First-principles data

DFT (PBE) gives a (001) film of Au3Ag2 (about 7 Å thick ({110} on the underlying cubic axes), with Zn for the outermost Ag) an E$_{vac}$ − E$_F$ of 3.6 eV.

DFT (PBE) predicts that v$_\text{S}^{0}$ (next to 2 Hf and 1 Ti) in a sheet of ordered Hf$_{0.5}$Zr$_{0.25}$Ti$_{0.25}$S$_2$ (supercell of 36 atoms) has an E$_{vac}$ − E$_F$ of 5.1 eV.

DFT (PBE) gives a (11-20) slab of LaI (P6$_3$/mmc) (d$_{slab}$ = 9.9 Å) an E$_{vac}$ − E$_F$ of 2.4 eV.

MACE-MPA-0 (machine-learned potential) gives a (10-10) slab of δ′-NbN (d$_{slab}$ = 7.7 Å) an E$_{surf}$ of 1.7 J/m^2.

DFT (PBE) predicts that Cu substituting for Zn in Mg2CdZnS4 (I-42m) (under +1.2% of biaxial strain in the (001) plane, 1 in 4) has an energy of substitution of 2.0 eV.

PET-MAD-S 1.6 (machine-learned potential) gives a (11-20) slab of MgTiB$_4$ (P6/mmm) (d$_{slab}$ = 9.0 Å) an E$_{surf}$ of 3.2 J/m^2.

MACE-MPA-0 (machine-learned potential) gives Mg$_3$Ru$_2$ (P4$_1$32) a formation enthalpy of -0.1 eV atom⁻¹.

PET-MAD-S 1.6 (machine-learned potential) gives a (11-20) slab of AlB$_2$ (P6/mmm) (d$_{slab}$ = 6.0 Å) an E$_{surf}$ of 2.4 J/m^2.

HSE06@PBE gives the (100) surface of GaAl4As5 (Imm2) (8.1 Å film) a calculated direct gap E$_g$,dir of 1.839 eV.

MACE-MPA-0 (machine-learned potential) gives Al$_\text{As}^{0}$ in ordered AlP$_{0.75}$As$_{0.25}$ (Amm2) (32-atom cell, chemical potentials of the pure elements) a defect formation energy of 2.7 eV.

DFT (PBEsol) gives the (0001) surface of β-Ge3N4 (P63/m) (6.2 Å film) an electron affinity χ of 5.1 eV.

DFT (PBEsol) predicts that v$_\text{C}^{0}$ (5-fold site) in KLaC$_4$ (C2) (supercell of 24 atoms) has a total spin moment per cell of 2 μB.